First-principles data

compound  space group  case  theory  remark  result
Si(111) slab with H atoms on the remaining surface sites  -  gain peak (mostly the B-H stretch of BH3 bonded to Si; the lower in wavenumber of 2 such) in the infrared difference spectrum (after less before, reacting groups only, field normal to the surface, 20 cm-1 line width) of the step B2H6(g) → BH3* + BH3(g) (at two neighbouring top atoms (bare Si and bare Si)), simulation cell of 1.2 nm²  r2SCAN+rVV10  not checked against measurements; the product may have lower forms  infrared intensity gained (per cell, as that of one line of the same height) 11 km/mol
a single Co adatom on bare WC(0001), ending in W  -  -  rev-vdW-DF2  the same calculation in r2SCAN+rVV10 missed its lab check on barriers  hopping diffusion barrier in the easiest direction 0.457 eV
AuAl2 (gold dialuminide)  Fm-3m, #225  Cu on the Al site  r2SCAN meta-GGA  not checked against measurements  solution energy (against bulk Cu and bulk Al) 1.10 eV
the gas-phase ligand exchange Pt(MeCp)(CH3)3 + Al(C2H5)3 → Pt(C2H5)(MeCp)(CH3)2 + Al(C2H5)2(CH3)  -  -  PW6B95-D3(BJ)//ωB97X-D3(BJ)  not checked against measurements  reaction enthalpy at 298 K -18.5 kJ/mol